Calculated properties

When RuPt2 (Immm) is calculated with r²SCAN, the electrons per atom (filled shells, Ru 4d) is 7.1, the band centre from the Fermi level (filled shells, Ru 4d) is -2.95 eV, the electrons per atom (filled shells, Pt 5d) is 8.9 and the band centre from the Fermi level (filled shells, Pt 5d) is -3.91 eV.